First-principles data

With DD-r²SCANH with spin-orbit coupling, we obtain for ReTeSeCl4 (I-4) a lowest direct band-to-band transition energy minus band gap in DD-r2SCANH of 0.00 eV.

With DD-r²SCANH with spin-orbit coupling, we obtain for Ba2SiTe2S2 (P21/m) a lowest direct band-to-band transition energy minus band gap in DD-r2SCANH of 0.28 eV.

Calculations on Li2BaMg2SiTe2 (R-3m) with DD-r²SCANH with spin-orbit coupling yield a lowest direct band-to-band transition energy minus band gap in DD-r2SCANH of 0.74 eV.

Calculations on SnGa2HgP4 (I-4) with DD-r²SCANH with spin-orbit coupling yield a lowest direct band-to-band transition energy minus band gap in DD-r2SCANH of 0.00 eV.

With DD-r²SCANH with spin-orbit coupling, we obtain for SrTeO3 (P21/c) a lowest direct band-to-band transition energy minus band gap in DD-r2SCANH of 0.13 eV.

With DD-r²SCANH with spin-orbit coupling, we obtain for TaGaCs2Se3S2 (C2) a lowest direct band-to-band transition energy minus band gap in DD-r2SCANH of 0.00 eV.

With DD-r²SCANH with spin-orbit coupling, we obtain for Sr3Ba3Li8Si4N12 (P2) a lowest direct band-to-band transition energy minus band gap in DD-r2SCANH of 0.07 eV.

Calculations on NbTlK3O3F3 (R3c) with DD-r²SCANH with spin-orbit coupling yield a lowest direct band-to-band transition energy minus band gap in DD-r2SCANH of 0.00 eV.